Simulation summary

PET-OMAD-S (machine-learned potential) predicts that Ta₂TiC₃ (space group No. 71) has a formation enthalpy of -0.84 eV/atom.

PET-MAD-S 1.6 (machine-learned potential) predicts that tetragonal CaTiO₃ perovskite (+2% biaxial (001) strain at constant perpendicular cell length) has an E_strain of 10.62 meV/atom and a ⟨σ_∥⟩ (tension positive) of 7.284 GPa.